Calculated properties

At the r2SCANh level, ferroelectric lithium niobate [R3c, No. 161] shows a calculated widest gap near the Fermi level of 4.836 eV and a calculated gap between filled and empty levels of 4.836 eV. Experimentally, it has a band gap of 4.0 eV (approximate). At the SevenNet-0 (machine-learned potential) level, orthorhombic SrMg5Pd2 [Immm, No. 71] shows a bulk modulus of 46 GPa.